LiAlSi (F-43m), (110) surface, ending in LiAlSi over LiAlSi / r2SCAN / perpendicular relaxation of the outermost lithium atoms away from the slab's central plane 0.34 Å / perpendicular relaxation of the outermost aluminum atoms away from the slab's central plane -0.45 Å / perpendicular relaxation of the outermost silicon atoms away from the slab's central plane 0.07 Å
Ba5Hf4S13 (I4/mmm), (100) surface, ending in Ba5Hf4S13 over Ba5Hf4S13 / r²SCAN+rVV10 / perpendicular relaxation of the outermost barium atoms away from the slab's central plane -0.43 Å / perpendicular relaxation of the outermost hafnium atoms away from the slab's central plane -0.13 Å
NiVO3 (010) surface (P-1), top layer O, then Ni / r²SCAN+U / perpendicular relaxation of the outermost oxygen atoms away from the slab's central plane 0.04 Å
Ca5Au3 (101) surface (I4/mcm), top layer a half layer of Ca, then Ca and Au / r2SCAN / perpendicular relaxation of the outermost calcium atoms away from the slab's central plane -0.04 Å
YWC2 (001) surface (Pnma), top layer C, then W / r2SCAN / perpendicular relaxation of the outermost carbon atoms away from the slab's central plane -0.24 Å
Ba3Ti2S7 (I4/mmm), (101) surface, ending in half a plane of Ba over S / r2SCAN / perpendicular relaxation of the outermost barium atoms away from the slab's central plane -0.33 Å
Ba2Cu2Cd2S5 (10-1) surface (C2/m), top layer Cd, then S / r2SCAN / perpendicular relaxation of the outermost cadmium atoms away from the slab's central plane -0.50 Å
GaRuSbO6 (100) surface (P4_2nm), top layer 3 O, then GaRuSb / r2SCAN / perpendicular relaxation of the outermost oxygen atoms away from the slab's central plane 0.08 Å
HgGa4P4Se (11-20) surface (R3m), top layer HgGa4P4Se, then HgGa4P4Se / r2SCAN / perpendicular relaxation of the outermost selenium atoms away from the slab's central plane 0.63 Å / perpendicular relaxation of the outermost phosphorus atoms away from the slab's central plane 0.13 Å / perpendicular relaxation of the outermost mercury atoms away from the slab's central plane -0.02 Å
natisite-type Na2TiGeO5 (001) surface, top layer a half layer of Na, then O / r2SCAN / perpendicular relaxation of the outermost sodium atoms away from the slab's central plane -0.43 Å
GdCu4In (100) surface (F-43m), top layer a half layer of Gd, then 2 Cu / r2SCAN / perpendicular relaxation of the outermost gadolinium atoms away from the slab's central plane -0.19 Å
Ti4N (Cmmm), (201) surface, ending in Ti over Ti2N / r2SCAN / perpendicular relaxation of the outermost titanium atoms away from the slab's central plane -0.17 Å
Ti5N2 (301) surface (C2/c), top layer Ti, then Ti3N2 / r2SCAN / perpendicular relaxation of the outermost titanium atoms away from the slab's central plane -0.02 Å
La3Cu4P4O2 (107) surface (I4/mmm), top layer Cu, then O / r2SCAN / perpendicular relaxation of the outermost copper atoms away from the slab's central plane -0.32 Å
WCo3 (100) surface (Pmmn), top layer WCo3, then WCo3 / r2SCAN / perpendicular relaxation of the outermost tungsten atoms away from the slab's central plane -0.15 Å / perpendicular relaxation of the outermost cobalt atoms away from the slab's central plane 0.01 Å
weberite-type La3TaO7 (101) surface, top layer a half layer of O, then O and O / r2SCAN / perpendicular relaxation of the outermost oxygen atoms away from the slab's central plane -0.44 Å
Ga2SnTe (110) surface (I-42d), top layer a half layer of Ga2SnTe, then Ga2SnTe and Ga2SnTe / r²SCAN+rVV10 / perpendicular relaxation of the outermost tin atoms away from the slab's central plane -0.22 Å / perpendicular relaxation of the outermost tellurium atoms away from the slab's central plane 0.04 Å
ordered Ba0.5Ca1.5Zn (100) surface (P4mm), top layer a half layer of Ca2Zn, then BaCaZn / r2SCAN / perpendicular relaxation of the outermost calcium atoms away from the slab's central plane -0.19 Å / perpendicular relaxation of the outermost zinc atoms away from the slab's central plane -0.12 Å
RuMo2S4 (010) surface (P-1), top layer S, then MoS / r2SCAN / perpendicular relaxation of the outermost sulfur atoms away from the slab's central plane 0.04 Å
Nd2Co(SO4)2(TeO3)2 (001) surface (P-1), top layer a half layer of Co, then O / r²SCAN+U / perpendicular relaxation of the outermost cobalt atoms away from the slab's central plane -0.58 Å
cubic perovskite BaNbO3 (111) surface (Pm-3m), top layer a half layer of Nb, then BaO3 / r2SCAN / perpendicular relaxation of the outermost niobium atoms away from the slab's central plane -0.44 Å
SbOF3 (P-1), (001) surface, ending in F over F / r²SCAN+rVV10 / perpendicular relaxation of the outermost fluorine atoms away from the slab's central plane -0.17 Å
V3Au2 (103) surface (I4/mmm), top layer a half layer of V, then V and Au / r2SCAN / perpendicular relaxation of the outermost vanadium atoms away from the slab's central plane -0.29 Å
BaNi2P2 (101) surface (I4/mmm), top layer P, then Ni / r2SCAN / perpendicular relaxation of the outermost phosphorus atoms away from the slab's central plane 0.00 Å